Computed values

Task: estimate the PBE0-D3(BJ) result for gaseous IrO2.
Answer: dipole moment μ 0.52 D, HOMO energy (E_HOMO) -8.54 eV, theoretical energy gap between the HOMO and LUMO 3.10 eV, E_ZPE 13.0 kJ/mol and standard molar entropy at 298 K 278 J/(mol K)

Q: What does ωB97X-D3(BJ) give for gaseous Ni(SiH3)2Cl2?
A: The dipole moment μ is 1.87 D.

Q: What does scalar-relativistic r2SCAN give for an isolated pair of neutral Fe and In atoms (lowest electronic state found, positive if the In end is positive)?
A: The dipole moment function μ(R) at R = 0.3 Å is 1.76 D, the dipole moment function μ(R) at R = 0.35 Å is 2.15 D, the dipole moment function μ(R) at R = 0.4 Å is 1.82 D, the dipole moment function μ(R) at R = 0.45 Å is 0.97 D, the dipole moment function μ(R) at R = 0.5 Å is 0.09 D and the dipole moment function μ(R) at R = 0.6 Å is 1.16 D.

Task: estimate the ωB97M-V without VV10//ωB97X-D3(BJ) result for gaseous InClI2 (name: chlorodiiodoindium).
Answer: μ 1.14 D

Task: estimate the PBE0-D3(BJ) result for gaseous SiBr2I2.
Answer: dipole moment μ 0.31 D, HOMO energy (E_HOMO) -7.86 eV, theoretical energy gap between the HOMO and LUMO 5.59 eV, E_ZPE 12.2 kJ/mol and standard molar entropy at 298 K 404 J/(mol K)

Task: estimate the ωB97X-D3(BJ) result for gaseous Mo(SiH3)(OH)Cl3.
Answer: dipole moment μ 3.11 D

Task: estimate the scalar-relativistic r2SCAN result for a single gas-phase pair of neutral Mn and Ni atoms (for the lowest state found, signed by the polarity of the nickel end).
Answer: dipole moment function μ(R) at R = 2 Å -0.88 D

Task: estimate the ωB97M-V without VV10//ωB97X-D3(BJ) result for gaseous Hf(SH)4 (name: tetrakis(sulfanyl)hafnium).
Answer: μ 0.01 D

Q: What does PBE0-D3(BJ) give for gaseous BiH2(OMe)?
A: The electric dipole moment is 1.59 D, the E(HOMO) is -7.48 eV, the theoretical HOMO/LUMO gap, ΔEH-L is 6.23 eV, the vibrational zero-point energy is 141.2 kJ/mol, the standard molar entropy at 298 K is 318 J/(mol K) and the harmonic wavenumber of the strongest infrared band is 1783 cm-1.

Q: What does PBE0-D3(BJ) give for gaseous Si(NHMe)(OMe)3?
A: The electric dipole moment is 1.11 D, the E(HOMO) is -6.83 eV, the theoretical HOMO/LUMO gap, ΔEH-L is 6.62 eV, the vibrational zero-point energy is 482.4 kJ/mol, the standard molar entropy at 298 K is 492 J/(mol K) and the harmonic wavenumber of the strongest infrared band is 1150 cm-1.

Task: estimate the PBE0-D3(BJ) result for gaseous MoO2I2.
Answer: dipole moment μ 1.80 D, HOMO energy (E_HOMO) -8.28 eV, theoretical energy gap between the HOMO and LUMO 4.35 eV, E_ZPE 21.2 kJ/mol and standard molar entropy at 298 K 374 J/(mol K)

Q: What does scalar-relativistic r2SCAN give for a single gas-phase pair of neutral H and Cu atoms (for the lowest state found, signed by the polarity of the copper end)?
A: The dipole moment function μ(R) at R = 1.2 Å is 2.08 D.

Task: estimate the ωB97M-V without VV10//ωB97X-D3(BJ) result for gaseous HBr (name: hydrogen bromide).
Answer: μ 0.82 D

Task: estimate the rev-vdW-DF2 result for gaseous Pd(C9H5F5NO)2 (C9H5F5NO has SMILES [O-]C(=Cc1ccccn1)C(F)(F)C(F)(F)F) (from the crystal with space group P21/c, 2 formula units per primitive cell).
Answer: dipole moment μ 1.28 D, average Pd–O bond length 1.990 Å and average Pd–N bond length 2.054 Å

Q: What does PBE0-D3(BJ) give for gaseous HfF2?
A: The electric dipole moment is 1.09 D, the E(HOMO) is -5.82 eV, the theoretical HOMO/LUMO gap, ΔEH-L is 3.48 eV, the vibrational zero-point energy is 8.6 kJ/mol, the standard molar entropy at 298 K is 287 J/(mol K) and the harmonic wavenumber of the strongest infrared band is 661 cm-1.

Q: What does PBE0-D3(BJ) give for gaseous Zr(NHtBu)(NMe2)3?
A: The electric dipole moment is 0.34 D, the E(HOMO) is -5.68 eV, the theoretical HOMO/LUMO gap, ΔEH-L is 5.35 eV, the vibrational zero-point energy is 999.5 kJ/mol, the standard molar entropy at 298 K is 669 J/(mol K) and the harmonic wavenumber of the strongest infrared band is 2958 cm-1.

Task: estimate the PBE0-D3(BJ) result for gaseous Cu(acac)(thf) (acac: acetylacetonato, thf: tetrahydrofuran).
Answer: electric dipole moment 4.36 D, E(HOMO) -4.86 eV, theoretical HOMO/LUMO gap, ΔEH-L 4.44 eV, vibrational zero-point energy 607.2 kJ/mol, standard molar entropy at 298 K 534 J/(mol K) and harmonic wavenumber of the strongest infrared band 1657 cm-1

Q: What does ωB97M-V without VV10//ωB97X-D3(BJ) give for gaseous As(vinyl)2 (name: divinylarsenic)?
A: The μ is 0.81 D.

Task: estimate the ωB97M-V without VV10//ωB97X-D3(BJ) result for gaseous SbCl3(OH2) (name: aquatrichloroantimony).
Answer: μ 3.20 D

Task: estimate the PBE0-D3(BJ) result for gaseous Si(OMe)3(SMe).
Answer: electric dipole moment 0.83 D, E(HOMO) -6.90 eV, theoretical HOMO/LUMO gap, ΔEH-L 6.73 eV, vibrational zero-point energy 442.7 kJ/mol, standard molar entropy at 298 K 500 J/(mol K) and harmonic wavenumber of the strongest infrared band 1144 cm-1

Task: estimate the ωB97M-V without VV10//ωB97X-D3(BJ) result for gaseous Sb(SiMe3)2 (name: bis(trimethylsilyl)antimony).
Answer: μ 1.47 D

Q: What does scalar-relativistic r2SCAN give for a single gas-phase pair of neutral Sr and Cs atoms (for the lowest state found, signed by the polarity of the cesium end)?
A: The dipole moment function μ(R) at R = 2.4 Å is 2.55 D, the dipole moment function μ(R) at R = 2.6 Å is 3.92 D, the dipole moment function μ(R) at R = 2.8 Å is 4.85 D, the dipole moment function μ(R) at R = 3 Å is 5.37 D, the dipole moment function μ(R) at R = 3.25 Å is 5.75 D and the dipole moment function μ(R) at R = 3.5 Å is 6.06 D.

Q: What does scalar-relativistic r2SCAN give for an isolated pair of neutral W and Tl atoms (lowest electronic state found, positive if the Tl end is positive)?
A: The dipole moment function μ(R) at R = 1.6 Å is -2.74 D, the dipole moment function μ(R) at R = 1.8 Å is -1.89 D, the dipole moment function μ(R) at R = 2 Å is -1.00 D, the dipole moment function μ(R) at R = 2.2 Å is -1.04 D, the dipole moment function μ(R) at R = 2.4 Å is 0.44 D and the dipole moment function μ(R) at R = 2.6 Å is 0.46 D.